First-principles data

PET-MAD-S 1.6 (machine-learned potential) predicts that Cu<sub>3</sub>VSe<sub>2</sub>S<sub>2</sub> (#35) has a cell volume per atom of 21 Å^3/atom.
revPBE+D3(BJ) predicts that an atomically thin sheet of Ga<sub>2</sub>TeSe (#156) (2-layer) has a conduction-band effective mass of 0.16 m₀.
DFT (PBEsol) predicts that a (001)-oriented surface of CoPt (#51) (4.6 Å thin film) has a magnetic moment of 1.3 Bohr magnetons per atom.
r²SCAN+SOC predicts that a neutral Zr-on-Hf antisite defect (ZrHf) in Hf<sub>3</sub>ZrNb<sub>4</sub>N<sub>8</sub> (#187) (32-atom host supercell) has an electronic density of states near the Fermi level (within about 0.4 eV) of 0.358 states/eV per atom.
LAK gives LiPt2 (Fd-3m) (remark: doubtful) an electronic density of states near the Fermi level (within about 0.4 eV) of 0.345 states/eV per atom.
PBE+D3(BJ) gives SbPO4 (P21/m) a formation enthalpy of -1.9 eV atom⁻¹.
PET-OMAD-S (machine-learned potential) predicts that Pb<sub>2</sub>Be<sub>2</sub>MgS<sub>5</sub> (#12) has a formation enthalpy of -0.7 eV atom⁻¹.
DFT (PBEsol) gives the (110) surface of HfCoIrSi2 (Cmme) (9.5 Å film) a magnetic moment of 0.0 Bohr magnetons per atom.
DFT (PBEsol) gives a neutral Al vacancy defect (VAl) (3-fold site) in ScAl<sub>3</sub>C<sub>3</sub> (#194) (42-atom host supercell) a mean outward relaxation of the nearest neighbours around the defect of 0.004 Å and a maximum atomic displacement in the host lattice of 0.118 Å.
DFT-LDA gives a neutral Ba self-interstitial (Ba<sub>i</sub>) in Ba<sub>2</sub>ZrTiO<sub>6</sub> (#225) (30-atom host supercell) a computed gap between the highest occupied and lowest unoccupied levels of 0.000 eV.
DFT-LDA predicts that a (010)-oriented surface of KYAl<sub>8</sub> (#12) (8.6 Å thin film) has a mean nearest-neighbour (NN) spacing of 2.726 Å, a slab thickness d between the centres of the outermost atoms of 7.455 Å and a minimum distance between any two atoms of 2.557 Å.
DFT (r2SCAN) gives a (100)-oriented surface of tetragonal KHF<sub>2</sub> (5.5 Å thin film) an electron affinity (EA) of 1.0 eV.
DFT (r2SCAN) predicts that a (0001)-oriented surface of WSn<sub>2</sub> (#180) (5.0 Å thin film) has a work function Φ of 4.5 eV.
DFT (PBEsol) predicts that a (100)-oriented surface of PtBi<sub>2</sub> (#139) (8.5 Å thin film) has an electronic density of states near the Fermi level (within about 0.2 eV) of 0.487 states/eV per atom.
DFT (PBEsol) predicts that a vanadium substitutional on Ti (site 1 of 3) in ZrTi<sub>3</sub>O<sub>8</sub> (#6) (1 out of 6) has a computed widest band gap in the vicinity of the Fermi level of 2.667 eV and a computed gap between the highest occupied and lowest unoccupied levels of 0.273 eV.
PBE+D3(BJ) predicts that an atomically thin sheet of W<sub>4</sub>S<sub>3</sub>O<sub>5</sub> (#8) (2-layer) has an energy of cleavage of 0.5 J/m^2.